First-principles data

Compound; Space group; Case; Functional; Result
MoW₃Nb₃Ta; R3m, rhombohedral; neutral point defect V_Nb (next to 3 Mo, 6 Nb, 1 Ta and 4 W), 32-site supercell; PBEsol+DMFT; "largest lasting moment of a d shell in the paramagnet 0.139 μB; largest instantaneous moment of a d shell 1.753 μB"
MoTa₂Si₂C₅; P3m1, trigonal; -; PBEsol+DMFT; "largest lasting moment of a d shell in the paramagnet 0.230 μB; largest instantaneous moment of a d shell 1.751 μB"
Co₂IrCr; Cmcm, orthorhombic; (001)-oriented surface, d_slab = 4.0 Å; PBEsol+DMFT; "largest lasting moment of a d shell in the paramagnet 1.083 μB; largest instantaneous moment of a d shell 2.441 μB; mass enhancement of the quasiparticles 1.883"
NbHf₄C₅; C2/m, monoclinic; neutral point defect V_Hf (site 2 of 2), 30-site supercell; PBEsol+DMFT; "largest lasting moment of a d shell in the paramagnet 0.042 μB; largest instantaneous moment of a d shell 1.628 μB"